Computed values

two-Si-coordinated N dangling bond with extra F near the interface of Si$_{3}$N$_{4}$ and the polar faces of GaN, GaN(000$\bar{1}$)/a-Si$_{3}$N$_{4}$, N face, interface 2, distance 1.8 Å into a-Si$_{3}$N$_{4}$ by HSE06 (remark: one site in one model; the site was built around H, so may be tight; a lower structure may be missing; the passivant doesn't stay bonded at the defect; the defect moves or rebonds away from this site; not checked against measurements) => passivation reaction energy (negative if exothermic) exchanging atoms with F2 molecules (Fermi level at mid-gap of GaN) -2.41 eV, passivation reaction energy (negative if exothermic) from HF, releasing 1/2 H2 (Fermi level at mid-gap of GaN) 0.50 eV
tantalum mononitride (TaN) in P$\bar{6}$m2, interstitial Be ($\mathrm{Be_{i}}$) by optB86b-vdW on r2SCAN geometries (remark: not checked against measurements) => solution energy (against bulk Be) 3.07 eV
diamond (space group Fd-3m) doped with 3.12 at.% substitutional antimony on carbon sites (5.5×10²¹ atoms/cm³), periodic dopants in charge state q = 0, undoped lattice parameters from r2SCAN, w/o SOC by LAK on r2SCAN geometries (remark: not checked against measurements) => theoretical band gap of the undoped host 4.751 eV
ruthenium metal (Ru) in P6$_{3}$/mmc, H_i-O_i defect pair, 96-site supercell, H–O distance 2.05 Å, no shared host neighbors, H coordinated by 3 Ru and O by 4 Ru by PBEsol on rescaled r2SCAN geometries (remark: not checked against measurements) => binding energy (positive if they attract) -0.213 eV
reaction Ti(CH3)Cl3* → Ti(CH3)Cl2* + Cl* on Al-terminated γ-TiAl(110) precovered with 8.8 Cl per nm², surface cell area 1.37 nm² by RPBE//rev-vdW-DF2 (remark: the surface itself rearranges; the layer rearranges into a lower form than its reference; an adsorbed state may be short-lived; counts from the reactant's rearranged layer; the top may be too high, as its layer is in a higher form than the reactant's; the search may have missed a lower arrangement of the layer; may include a further rebuilding of the surface; the layer is metastable; only an estimate, as no saddle converged; the reactant is unbound in this method, so this means little) => activation barrier from the adsorbed reactant 4.50 eV
zincblende gallium(III) phosphide, vanadium substituting for Ga, total spin moment of 2 μB in the 0 charge state and 3 μB in the -1 charge state by DD-r2SCAN (remark: such values missed their lab check) => emission width at 0 K (electron capture at charge 0) 0.15 eV, emission width at 0 K (hole capture at charge -1) 0.16 eV
Ge(111), each top Ge atom capped by one H, after adsorption of 9.6 H nm⁻², 1.25 nm² surface cell by r2SCAN+rVV10 (remark: a rebuilt layer, which a real surface needn't reach; from a provisional projection) => mean ICOHP of the intact back bonds to Ge before the modification (lifted surface Ge bonded to 2 H of the added atoms) -5.29 eV, mean ICOHP of the intact back bonds to Ge after the modification (lifted surface Ge bonded to 2 H of the added atoms) -5.37 eV
diamond cubic Si in Fd-3m, Sn on Si's site next to interstitial Ni, charge +1, spin 1/2, about Cs symmetry, nucleus: Si with 4 Si at 2.36 Å, 5.9 Å from the atom with the most spin, mean of 2 alike by HSE06 (remark: sensitive to the k-mesh; the isotropic part lacks core polarization) => isotropic ²⁹Si hyperfine coupling a -6.29 MHz, axial ²⁹Si hyperfine coupling b (A∥ = a + 2b) -2.13 MHz
B4 zinc(II) oxide, Ir substituting for Zn ($\mathrm{Ir_{Zn}}$), total spin moment of 2 μB in the +1 charge state and 3 μB in the 0 charge state by HISS (remark: a lower electronic state was found; from an extrapolated curve; such values missed their lab check) => relaxation energy (charge 0, from the geometry of charge +1) 2.35 eV
Cu(CH3N(CH3)CH2C(CH3)O) adsorbed on Al/Cu-terminated θ-CuAl2(101) by rev-vdW-DF2 => net Bader charge on the adsorbate -2.07 e, work function change on adsorption (one adsorbate per 1.41 nm²) -0.76 eV, highest harmonic wavenumber of the adsorbate 3039 cm-1
bare β-Si$_{3}$N$_{4}$ (0001) surface, reacted Cl2 (split into 2 × Cl (on Si)), 0.67 nm⁻² coverage by r2SCAN on r2SCAN+rVV10 geometries (remark: the surface is metastable, as it has a lower form; other products may be lower) => shift of the vacuum level by the adsorbate (relative to the adsorbate-free surface) 0.23 eV
a-In–Ga–Zn–O with cation ratio In:Ga:Zn = 1:3:2, random atom, defects: none by LAK ΔSCF on r2SCAN geometries (remark: not checked against measurements; a learned potential made the glass) => core-level In 3d binding-energy shift (relative to its element's mean in the defect-free film, mean over 16 sites) -0.08 eV, core-level In 3d binding-energy shift (relative to its element's mean in the defect-free film, lowest of 16 sites) -0.52 eV, core-level In 3d binding-energy shift (relative to its element's mean in the defect-free film, highest of 16 sites) 0.51 eV, scatter (1σ) of the core-level In 3d binding-energy shift (over 16 sites) 0.28 eV, core-level In 3d binding-energy shift (relative to its element's mean in the defect-free film, mean over the 9 sites where it's bonded to 5 O) -0.01 eV, core-level In 3d binding-energy shift (relative to its element's mean in the defect-free film, mean over the 6 sites where it's bonded to 6 O) -0.20 eV
interstitial Mo in a-C:H (36 at.% H), ensemble mean over amorphous models, lowest-energy site in each by DD-PBE0 on r2SCAN geometries (remark: not checked against measurements; the glass is a bond-switching model; an electronic state is unsure) => transition level above valence band (+1/0) 0.92 eV
clean α-Al$_{2}$O$_{3}$(1$\bar{1}$02) surface, surface O atom (bonded to H and 3 Al; donating an H bond to Cl; 0.1 Å above the adsorbate-free surface's top heavy atom) beside reacted HCl (split into Cl (on Al) and H (on O)), 0.82 nm⁻² coverage by HSE06 ΔSCF on r2SCAN+rVV10 geometries (remark: its lab check passed, but had no case like this; other products may be lower) => core-level O 1s binding energy (from the vacuum level of the adsorbate-free surface, calibrated to one measured line) 537.70 eV, core-level O 1s binding-energy shift (relative to the substrate's own line) 1.79 eV
gas-phase formation of Ta(CH$_{3}$)$_{2}$Cl$_{3}$ and CH$_{4}$ from Ta(CH$_{3}$)$_{3}$Cl$_{2}$ and HCl by protonolysis by r2SCAN-D4//ωB97X-D3(BJ) (remark: the same calculation in ωB97M-V missed its lab check on transition metals' reaction enthalpies) => reaction enthalpy at 298 K -161.0 kJ/mol
amorphous ternary oxide containing indium and zinc in a mole ratio of 1 to 3, In atom (bonded to 5 O; 3.41 Å from the defect) at interstitial H (charge -1; as a hydroxyl; nearest metals Zn at 2.5 Å, Zn at 2.6 Å, Zn at 2.7 Å, Zn at 2.7 Å and Zn at 2.8 Å) by HSE06 on r2SCAN geometries (remark: such values missed their lab check, which had only other elements; a learned potential made the glass; it may ionize in a larger cell; metals trap two of the electrons, and in HSE06 such forms are almost never as stable as charge +1; includes a lasting rearrangement of the glass) => quadrupole coupling C_Q of ¹¹⁵In 249 MHz
reaction NiCl2(g) + 3 SiH2I2(g) → NiSi(s) + 1/2 SiCl4(g) + 3/2 SiI4(g) + 3 H2(g) by RPBE//rev-vdW-DF2 (remark: this method missed its lab check, putting depositions too far uphill) => electronic reaction energy -3.08 eV, reaction free energy with each gas at 1 bar (200 °C) -3.07 eV, reaction free energy with each gas at 1 bar (300 °C) -3.05 eV, reaction free energy with each gas at 1 bar (400 °C) -3.04 eV
protolysis transition state (Co(CH$_{2}$CHCH$_{2}$)(CO)$_{3}$ + HN(CH$_{3}$)$_{2}$ → Co(N(CH$_{3}$)$_{2}$)(CO)$_{3}$ + CH$_{3}$CHCH$_{2}$, gas phase), via the spin-singlet route by ωB97X-D3(BJ) => H-C distance (forming bond) 1.33 Å, H-C Mayer bond order (forming bond) 0.66
Mo(C$_{6}$H$_{6}$)$_{2}$(a) → Mo(C$_{6}$H$_{6}$)(a) + C$_{6}$H$_{6}$(a) on the molybdenum (111) surface by optB88-vdW//rev-vdW-DF2 (remark: the same calculation in rev-vdW-DF2 missed its lab check; the path may rise further; only an estimate, as no saddle converged) => activation barrier from the adsorbed reactant 1.53 eV, energy of the transition state relative to the gas-phase reactant 0.16 eV
reactant-side complex (gas-phase oxidative addition, Ru(PF$_{3}$)$_{4}$ + CH$_{4}$ → RuH(CH$_{3}$)(PF$_{3}$)$_{4}$), S = 0 by ωB97M-V//ωB97X-D3(BJ) (remark: not checked against measurements) => enthalpy at 298 K relative to the separated reactants -33.1 kJ/mol
C at the Ir(111)/TaN(0001) coincidence interface with N-terminated WC-type TaN, area per solute 1.02 nm², supercell with 16:13 surface cells, rotation angle 13.9°, in-plane strains in TaN of 2.7% and 2.7% by r²SCAN (remark: not checked against measurements; an idealized interface, with no sites tried inside the TaN; the fracture surfaces are metastable) => free-surface segregation energy from an interstitial site in bulk Ir (negative if bound) (solute on the TaN fracture surface) -1.29 eV
an O vacancy with added H near the interface of orthorhombic HfO2(100) on amorphous SiO2, 0.7 Å into the orthorhombic HfO2 from interface 1 by TASK (remark: one site in one model; a metastable level in HSE06; the same calculation in HSE06 missed its lab check) => transition level above valence band of orthorhombic HfO2 (+1/0) 5.28 eV, transition level above valence band of orthorhombic HfO2 (0/-1) 5.22 eV
β-Ga2O3 in C2/m, Ca on Ga's site next to a vacancy of O, on the Ga site with 4 O neighbours at a mean 1.84 Å and the O site with 3 Ga neighbours at a mean 1.91 Å, net spin 2 μB at charge +3 and 1 μB at charge +2 by HSE06 (remark: from an extrapolated curve; such values missed their lab check) => relaxation energy (charge +3, from the geometry of charge +2) 1.16 eV, Huang Rhys factor (charge +3, from the geometry of charge +2) 31
reaction H2* → 2 H* on Al-terminated RuAl(100) precovered with 7.4 CH3 per nm², surface cell area 1.07 nm² by optB88-vdW//rev-vdW-DF2 (remark: the same calculation in rev-vdW-DF2 missed its lab check on clean surfaces' barriers; a stray imaginary mode, so a lower structure may lie near) => activation barrier from the adsorbed reactant 1.05 eV